Calculated properties

| Crystal | System | Method | Remark | Core-level Zn 2p3/2 binding energy (from the vacuum level of the adsorbate-free surface, calibrated to one measured line) [eV] |
|---|---|---|---|---|
| bare wurtzite ZnO(10-10) | surface Zn atom (bonded to 3 O, and to N of the adsorbate; 0.1 Å above the adsorbate-free surface's top heavy atom; one of 2 alike) beside the adsorbed product of the step Hf(NEtMe)4 → Hf(NEtMe)3* + NEtMe*, coverage 0.75 per nm² | r2SCAN ΔSCF on r2SCAN+rVV10 geometries | its lab check passed, but had no case like this; its calibration, in a metal, may not carry over; the product may have lower forms | 1026.05 |